Calculated properties

At the RPBE on rescaled r2SCAN geometries level, a free-standing 2.99 nm thick (0001) film of Ru in P63/mmc (14 atomic layers, with 7.9 N atoms/nm² adsorbed in an ordered layer on the top face) (remark: this method missed its lab check on elements' work functions) shows a work function Φ averaged over both faces of 5.24 eV.
At the RPBE on rescaled r2SCAN geometries level, a freestanding 0.62 nm thick membrane with (111) surface orientation, made of Cu (copper) in Fm-3m, cubic (3 atomic layers) (remark: this method missed its lab check on elements' work functions) shows a WF of 4.53 eV.
At the rev-vdW-DF2 level, layer of C adatoms on the (111) surface of Ir (1.03 nm² cell) shows an eΦ at an adsorbate coverage of 1.0 per nm² of 5.78 eV, an adsorbate Bader charge, averaged over the adlayer, at 1.0 adsorbates/nm² of -0.46 e, an eΦ at an adsorbate coverage of 3.9 per nm² of 5.92 eV, an adsorbate Bader charge, averaged over the adlayer, at 3.9 adsorbates/nm² of -0.44 e, an eΦ at an adsorbate coverage of 5.8 per nm² of 6.02 eV and an adsorbate Bader charge, averaged over the adlayer, at 5.8 adsorbates/nm² of -0.41 e.
At the rev-vdW-DF2 level, an adlayer of CH on Mo/Si-terminated tetragonal MoSi2(110) (1.25 nm² cell) shows an eΦ at an adsorbate coverage of 6.4 per nm² of 4.21 eV, an adsorbate Bader charge, averaged over the adlayer, at 6.4 adsorbates/nm² of -1.55 e, an eΦ at an adsorbate coverage of 8.0 per nm² of 4.07 eV and an adsorbate Bader charge, averaged over the adlayer, at 8.0 adsorbates/nm² of -1.54 e.
According to r²SCAN, a freestanding 1.35 nm thick membrane with (110) surface orientation, made of W (tungsten) in Im-3m, cubic (6 atomic layers) (remark: this method missed its lab check on elements' work functions) has a WF of 4.86 eV.
At the rev-vdW-DF2//r2SCAN+rVV10 level, initially bare Pt(111), after adsorbing 11.2 Cl per nm² (0.80 nm² cell) (remark: a rebuilt layer, which a real surface needn't reach; r2SCAN+rVV10 missed its lab check on level shifts; r2SCAN+rVV10's magnetism here may be an artefact) shows a work function (WF) of 7.01 eV and a Φ(modified) − Φ(unmodified) of 1.08 eV.
At the RPBE on rescaled r2SCAN geometries level, a freestanding 0.84 nm thick membrane with (001) surface orientation, made of NiSi (nickel monosilicide) in Pnma, orthorhombic (12 atomic layers, both faces Si-terminated and cut 0.59 Å above the next Ni layer) (remark: this method missed its lab check on elements' work functions) shows a WF of 4.38 eV.
According to r2SCAN+rVV10, the clean Al(100) surface after uptake of 18.9 O atoms/nm² (1.27 nm² cell) (remark: a rebuilt layer, which a real surface needn't reach; this method missed its lab check on level shifts) has a work function (WF) of 3.54 eV and a Φ(modified) − Φ(unmodified) of -0.88 eV.
At the rev-vdW-DF2 level, an adlayer of TiCp on Si/Ti-terminated C54-TiSi2(131) (axes a < b < c) (1.11 nm² cell) shows an eΦ at an adsorbate coverage of 3.6 per nm² of 3.81 eV, an adsorbate Bader charge, averaged over the adlayer, at 3.6 adsorbates/nm² of 0.53 e, an eΦ at an adsorbate coverage of 4.5 per nm² of 3.35 eV and an adsorbate Bader charge, averaged over the adlayer, at 4.5 adsorbates/nm² of 0.36 e.
According to r2SCAN+rVV10, an inhibitor layer of trimethoxy(propyl)silane (bound by Si(nPr)(OMe)3 → SiC5H13O2* + CH3O*) on bare TiN(100) (1.78 nm² cell, 0.6 molecules per nm²) (remark: its electronic state is in doubt) has a surface work function of 2.40 eV.
At the rev-vdW-DF2 level, C adlayer on PtSi(011) with Si termination, indexed with b < a < c (1.58 nm² cell) (remark: the surface itself rearranges) shows an eΦ at an adsorbate coverage of 10.1 per nm² of 4.67 eV and an adsorbate Bader charge, averaged over the adlayer, at 10.1 adsorbates/nm² of -1.52 e.
According to r²SCAN, a freestanding 0.73 nm thick membrane with (111) surface orientation, made of Mo (molybdenum) in Im-3m, cubic (8 atomic layers, with 5.8 F atoms/nm² adsorbed in an ordered layer on the top face) (remark: this method missed its lab check on elements' work functions) has a work function Φ averaged over both faces of 4.32 eV.
According to rev-vdW-DF2, an adlayer of RhCp on Rh(211) (1.07 nm² cell) (remark: at best metastable in rev-vdW-DF2; a forced packing, past saturation) has an eΦ at an adsorbate coverage of 4.7 per nm² of 3.84 eV and an adsorbate Bader charge, averaged over the adlayer, at 4.7 adsorbates/nm² of -0.01 e.